DFT results

AuAg2 in I4/mmm, on the lattice of AuCu2 by DFT (PBEsol) => mean nearest-neighbour distance 2.576 Å, mean distance d<sub>avg</sub> of the 14 nearest atoms from the Ag site 2.755 Å
WSe2, sheet, on the lattice of WS2 by DFT (PBE) => mean nearest-neighbour distance 2.527 Å, z<sub>max</sub> − z<sub>min</sub> of the atomic positions 3.465 Å, mean distance d<sub>avg</sub> of the 3 nearest atoms from the Se site 2.527 Å
Ta3Zn in Pmm2, on the lattice of Hf3Zn by DFT (PBEsol) => mean nearest-neighbour distance 2.964 Å, mean distance d<sub>avg</sub> of the 12 nearest atoms from the Ta site 3.032 Å
ordered Si<sub>0.25</sub>Ge<sub>1.75</sub>Mo in Pm, +4.5% biaxial (001) strain at constant perpendicular cell length by r2SCAN meta-GGA => mean nearest-neighbour distance 2.649 Å, shortest bond length from Mo to its first coordination sphere 2.580 Å, maximum first-shell Mo–neighbour separation r<sub>max</sub> 2.889 Å
ordered Ga<sub>0.5</sub>Al<sub>0.5</sub>Bi in R3m, at the lattice parameters of GaAlSb<sub>2</sub> by DFT (PBE) => mean nearest-neighbour distance 2.694 Å, mean distance d<sub>avg</sub> of the 4 nearest atoms from the Bi site 2.695 Å
Ni<sub>3</sub>TaTi<sub>2</sub>Ge<sub>3</sub> in Amm2, at the lattice parameters of Ti<sub>2</sub>TaPd<sub>3</sub>Ge<sub>3</sub> by DFT (PBE) => mean nearest-neighbour distance 2.582 Å, average Ni-site bond length (first coordination sphere) 2.784 Å
Ga<sub>2</sub>Y in P6/mmm, uniaxial ε_[0001] = +3%, ε<sub>⊥</sub> = 0 by r2SCAN meta-GGA => mean nearest-neighbour distance 2.678 Å
AlScYLaO<sub>6</sub> in R3, +2.4% biaxial (10-10) strain at constant perpendicular cell length by r2SCAN meta-GGA => mean nearest-neighbour distance 2.037 Å, shortest bond length from O to its first coordination sphere 1.922 Å, maximum first-shell O–neighbour separation r<sub>max</sub> 2.320 Å
Pd3Zn in R-3m, on the lattice of Cu3Zn by DFT-LDA => mean nearest-neighbour distance 2.459 Å, mean distance d<sub>avg</sub> of the 12 nearest atoms from the Pd site 2.545 Å
LiSbTe<sub>2</sub> in R-3m, -3% biaxial (0001) strain at constant perpendicular cell length by DFT (PBE) => mean nearest-neighbour distance 2.976 Å, shortest bond length from Sb to its first coordination sphere 3.060 Å, maximum first-shell Sb–neighbour separation r<sub>max</sub> 3.060 Å
Pb3Zn2S3Se2 in R3m, on the lattice of Cd3Zn2S3Se2 by DFT (PBEsol) => mean nearest-neighbour distance 2.465 Å, mean distance d<sub>avg</sub> of the 4 nearest atoms from the Pb site 2.691 Å
ordered FeSn<sub>0.25</sub>Si<sub>0.75</sub> in R3, uniaxial ε_[0001] = +1%, ε<sub>⊥</sub> = 0 by DFT (PBE) => mean nearest-neighbour distance 2.349 Å, shortest bond length from Sn to its first coordination sphere 2.540 Å, maximum first-shell Sn–neighbour separation r<sub>max</sub> 2.911 Å
CdCaC<sub>2</sub>O<sub>6</sub> in R-3, +1.5% biaxial (10-10) strain at constant perpendicular cell length by DFT (PBEsol) => mean nearest-neighbour distance 1.505 Å, shortest bond length from Ca to its first coordination sphere 2.362 Å, maximum first-shell Ca–neighbour separation r<sub>max</sub> 2.379 Å
Ge<sub>5</sub>C<sub>7</sub> in Cm, -2.25% biaxial (010) strain at constant perpendicular cell length by r2SCAN meta-GGA => mean nearest-neighbour distance 1.738 Å, shortest bond length from C to its first coordination sphere 1.336 Å, maximum first-shell C–neighbour separation r<sub>max</sub> 2.195 Å
LiNbO3-type lithium tantalate, +3.6% biaxial (0001) strain at constant perpendicular cell length by DFT (PBE) => mean nearest-neighbour distance 1.996 Å, shortest bond length from Li to its first coordination sphere 2.249 Å, maximum first-shell Li–neighbour separation r<sub>max</sub> 2.293 Å
Cs<sub>6</sub>OBr<sub>4</sub> in R-3c, at the lattice parameters of Cs<sub>6</sub>OCl<sub>4</sub> by DFT (PBE) => mean nearest-neighbour distance 3.135 Å, average Br-site bond length (first coordination sphere) 3.667 Å